RuNiCu in P3m1
functional: optB88-vdW
E_f: 0.16 eV/atom